Computed values

Sc(SeH)Se (Pmn21) | r²SCAN + spin-orbit coupling | energy separation of the spin-split valence bands: 0.00 meV | SOC-induced conduction-band spin splitting: 1 meV
wurtz-kesterite Li2CoSnS4 | DFT-r2SCAN | EFG Vzz (Co): -1.42 ×10²¹ V/m² | Co quadrupolar asymmetry parameter ηQ: 0.67 | magnitude of CQ(Co): 14.4 MHz | max. NQR freq. (Co): 2.93 MHz | EFG Vzz (Sn): -0.75 ×10²¹ V/m² | Sn quadrupolar asymmetry parameter ηQ: 0.20
IrIn3F (Cmmm) | r²SCAN+rVV10 | L* value: 48 | CIELAB a*: 3 | CIE b*: -17 | CIELAB chroma: 17
Ag2AuF6 (C2/c) | DFT-r2SCAN | largest spin magnetic moment in an atom-centered sphere: 0.30 μB | energy by which the best altermagnetic configuration is favored over the best non-altermagnetic one: -3.1 meV per magnetic atom
InGaSn4 (Immm) | DFT-r2SCAN | N(EF) with SOC: 0.43 per eV per atom
U3Cu3Sb4 (I-43d) | DFT-r2SCAN | E_form: -0.5 eV/atom
In2Ti2O7 (C2/m) | DFT-r2SCAN | density of states effective mass for electrons: 2.7 mₑ | effective density of states in the conduction band at 300 K: 1.1e+20 per cm³ | energy of the next conduction band above the lowest one: 0.34 eV | hole eff. mass: 2.5 mₑ | valence-band density-of-states effective mass: 6.5 mₑ | valence-band effective DOS at 300 K: 4.2e+20 per cm³
HgFe2Br6Cl2 (P-3) | r²SCAN+U+rVV10 | distance to the convex hull: 86 meV atom⁻¹ | density ρ: 4.01 g/cc | spin-orbit-corrected formation energy per atom: -0.632 eV/atom
SrPd2Zn3 (Cmcm) | DFT-r2SCAN | ε2^inter(0.5 eV): 112 | ε2^inter(0.75 eV): 52 | ε2^inter(1 eV): 34 | ε2^inter(1.25 eV): 25 | ε2^inter(1.5 eV): 19 | ε2^inter(2 eV): 11
Ca2Ag9In (R-3m) | DFT-r2SCAN | worst-axis ρ0λ: 17.4 ×10⁻¹⁶ Ω m²
C15H15IN2O4 (Cc) | DFT-HSE06 | theoretical smallest direct band-gap energy Eg,dir: 3.35 eV | theoretical Eg (with SOC): 3.30 eV | theoretical lowest direct bandgap including spin-orbit interaction: 3.33 eV
MgPdZn2 (I4/mmm) | DFT-r2SCAN | palladium 4d occupation number per atom: 9.6 | occupied Pd 4d band centre relative to EF: -3.51 eV | zinc 3d occupation number per atom: 10 | occupied Zn 3d band centre relative to EF: -7.68 eV
high-pressure (VO)2P2O7 | r²SCAN+U | EFG Vzz (V): 1.61 ×10²¹ V/m² | V quadrupolar asymmetry parameter ηQ: 0.62 | magnitude of CQ(V): 2.02 MHz | max. NQR freq. (V): 0.416 MHz | EFG Vzz (P): 5.59 ×10²¹ V/m² | P quadrupolar asymmetry parameter ηQ: 0.44
L10 PdPt (P4/mmm) | DFT-r2SCAN | plasma energy ħω_p: 7.42 eV | rms band velocity at the Fermi level: 4.43 ×10⁵ m/s | bulk resistivity × electron mean free path: 4.76 ×10⁻¹⁶ Ω m² | lowest plasma frequency ωp: 7.21 eV | maximum plasma frequency: 7.53 eV | resistivity scaling figure of merit ρλ for the best axis: 4.68 ×10⁻¹⁶ Ω m²
Y2CrMnSi2C (Cm) | DFT-r2SCAN | plasma energy ħω_p: 1.78 eV | rms band velocity at the Fermi level: 3.02 ×10⁵ m/s | bulk resistivity × electron mean free path: 49.8 ×10⁻¹⁶ Ω m² | lowest plasma frequency ωp: 0.75 eV | maximum plasma frequency: 2.84 eV | resistivity scaling figure of merit ρλ for the best axis: 20.4 ×10⁻¹⁶ Ω m²
AuSi (C2/m) | DFT-r2SCAN | plasma energy ħω_p: 2.20 eV | rms band velocity at the Fermi level: 6.60 ×10⁵ m/s | bulk resistivity × electron mean free path: 71.3 ×10⁻¹⁶ Ω m² | lowest plasma frequency ωp: 1.45 eV | maximum plasma frequency: 2.72 eV | resistivity scaling figure of merit ρλ for the best axis: 49.2 ×10⁻¹⁶ Ω m²
C12H14CoN4O5Se2 (P-1) | r²SCAN+rVV10 | C45: 0.0 GPa | C46: -0.2 GPa | C56: 0.5 GPa
URh2Si2 (I4/mmm) | DFT-r2SCAN | Re εr at 633 nm wavelength: -1.7 | Im(ε) at 633 nm: 22
Y6PdSe2S3 (C2/m) | DFT-HSE06 | theoretical band-gap energy: 0.0 eV
La2Pd4AuAl3 (P-4m2) | DFT-r2SCAN | L* value: 79 | CIELAB a*: 1 | CIE b*: 6 | CIELAB chroma: 6
Mg5Ni4Ag (P4/mmm) | DFT-r2SCAN (remark: metallic, and in good metals electrons carry most of the heat) | Pugh's ratio B/G: 1.90 | compressional wave velocity: 5.34 km s⁻¹ | transverse acoustic velocity: 2.97 km s⁻¹ | mean sound velocity vm: 3.31 km s⁻¹ | Debye temperature θD: 403 K | theoretical minimum κL: 1.1 W m-1 K-1
La2ScZrO (P4/mmm) | DFT-r2SCAN | lanthanum 5d occupation number per atom: 2.4 | occupied La 5d band centre relative to EF: -1.34 eV | lanthanum 4f occupation number per atom: 0.2 | occupied La 4f band centre relative to EF: -1.36 eV | scandium 3d occupation number per atom: 1.5 | occupied Sc 3d band centre relative to EF: -1.96 eV
Lu3TlN (Pm-3m) | DFT-r2SCAN | wavelength of the dip in R(λ): 480 nm | reflectivity at the bottom of the spectral dip: 46 %
FeSbO2Br (P21) | r²SCAN+U+rVV10 shifted to the HSE06 gap | direct absorption onset at α = 1 μm⁻¹: 3.50 eV | theoretical blueshift of the absorption onset from the bandgap: 0.35 eV | direct absorption onset at α = 10 μm⁻¹: 4.38 eV | direct contribution to the absorption coefficient at 589 nm: 0.00 per μm | ideal PCE at 0.5 μm absorber thickness (direct transitions only): 1.4 %
CaYAgSn (F-43m) | DFT-r2SCAN | tin 5p occupation number per atom: 3.6 | occupied Sn 5p band centre relative to EF: -2.41 eV
CoSeO3·H2O (P21/c) | r²SCAN+U+rVV10 | conduction-band mass along the layers: 38 mₑ | density of states effective mass for electrons: 23 mₑ | effective density of states in the conduction band at 300 K: 2.7e+21 per cm³ | energy offset of the next same-spin conduction band: 0.00 eV | hole eff. mass: 3.9 mₑ | in-plane hole effective mass m*h,∥: 2.7 mₑ
TiCu4Ag (F-43m) | DFT-r2SCAN | K0: 153 GPa
Ba2InTiS5 (Cmc21) | r²SCAN+rVV10 shifted to the HSE06 gap | refractive index for 589 nm light polarised parallel to the a-axis: 2.52 | refractive index at 589 nm for light polarized along b: 2.39 | refractive index at 589 nm for light polarized along c: 2.37
Hg2PuCl8 (P-1) | r²SCAN+rVV10 | μ_0M_s: 0.15 T
LaMnO3 (P63/mmc) | r²SCAN+U | L* value: 45 | CIELAB a*: -1 | CIE b*: -2 | CIELAB chroma: 2
TiTa4Nb3 (Pmmm) | DFT-r2SCAN | d ln μ/d ln V of the magnetic moment μ: 17.3 | bulk modulus: 175 GPa
CeAm2TaO6 (P21/c) | r²SCAN+U | mean Bader basin volume V_Bader of Ce: 17.5 Å³ | mean Bader basin volume V_Bader of Am: 20.2 Å³ | mean Bader basin volume V_Bader of Ta: 9.2 Å³ | mean Bader basin volume V_Bader of O: 13.4 Å³